| Compound | Space group | Case | Theory | Remark | Result |
|---|---|---|---|---|---|
| HgCsRbTe | F-43m, cubic | - | GGA-PBEsol | - | direction-averaged hole mass mh (harmonic mean) 0.856 mₑ; G_VRH 7.46 GPa; VRH Young's modulus 19.10 GPa; c11 20.20 GPa; c12 11.65 GPa |
| Ru4Ca2Ge2AsP | Amm2, orthorhombic | - | HSEsol | - | bulk modulus 130 GPa |
| GaTaHf | Ima2, orthorhombic | - | r²SCAN | - | enthalpy of formation -0.40 eV/atom |
| VNbSc2O7 | Cm, monoclinic | - | GGA-PBEsol | - | conduction-band effective mass 1.01 mₑ |
| MnCoIrSn | Pmmm | - | MS-B86bl | doubtful: it relaxed to a cell whose proportions differ from the given one's by over 8% | net spin moment 1.25 μB/atom |
| Ca2Rh3Sb | R-3m | - | r²SCAN+D3(BJ) | - | atomic volume 18.7 Å³/atom |
| AgAuSc2 | P4/mmm, tetragonal | - | LDA | - | near-Fermi-level density of states (DOS, window half-width ≈ 0.2 eV) 0.831 states/eV per atom; mean Fermi velocity ⟨vF⟩ 4.005 10⁵ m/s |
| AlCuSe2 | P4_2/m, tetragonal | - | HSE | without LO-TO splitting | highest Γ-point phonon frequency 440 cm-1 |
| Al5In2Sb7 | R3m, rhombohedral | - | MGGAC | - | calculated Eg (direct) 1.642 eV |
| Ba2Br5 | Ibam, orthorhombic | -1.5% biaxial strain parallel to (001) | r²SCAN | - | first-shell Br bond distance (max.) 3.877 Å; (001) out-of-plane strain 0.625 % |
| Ga2In2AsP2Sb | P2, monoclinic | -2% biaxial strain parallel to (100) | r²SCAN | without LO-TO splitting | highest Γ-point phonon frequency 322 cm-1 |
| SnPb3O6 | R-3, rhombohedral | at 6 GPa | TASK | - | calculated Eg (direct) 2.568 eV |
| GaIrCaSi | R3m, rhombohedral | - | LDA | - | calculated bandgap energy 0.00 eV |
| NbTaAs4 | Cm, monoclinic | uniaxially strained by +3% along [001] | r²SCAN | - | lowest zone-centre optic mode frequency (negative when imaginary) 125.0 cm-1 |
| Pb4S2SeTe | P4mm | +4.5% uniaxial strain along [100] | HISS+SOC | - | calculated bandgap energy 0.00 eV |
| TaInF6 | Fm-3m | - | r²SCAN+SOC | - | atomic volume 25.7 Å³/atom |
| Hg2Cd3MgS6 | P3m1, trigonal | - | GGA-PBEsol | - | lowest zone-centre optic mode frequency (negative when imaginary) 21.70 cm-1 |
| MgZnGeSe4 | I-4 | on the lattice of ZnCdGeSe4 | r²SCAN | - | average nearest-neighbor distance 2.418 Å; mean bond length between the Mg site and its 4 nearest neighbours 2.597 Å |
| AgCNS | C2/c, monoclinic | [010], [100] shear strain component = +1.5% | r²SCAN | doubtful: it relaxed to a cell whose proportions differ from the given one's by over 8% | ε(0) 10.9 |
| In4Al2NAs5 | Pm | - | MACE-MPA-0 (machine-learned potential) | without LO-TO splitting | highest Γ-point phonon frequency 449 cm-1 |
| HgMgTe2 | Pmn2_1, orthorhombic | - | GGA-PBEsol | - | lowest zone-centre optic mode frequency (negative when imaginary) 18.68 cm-1 |
| TaNbMo3 | R3m | - | HSE | - | calculated bandgap energy 0.00 eV |
| InSrBa2N | P4/mmm, tetragonal | - | r²SCAN | - | enthalpy of formation -0.52 eV/atom |
| Rb3BAs2 | C2/c, monoclinic | - | HSE | - | calculated bandgap energy 2.03 eV |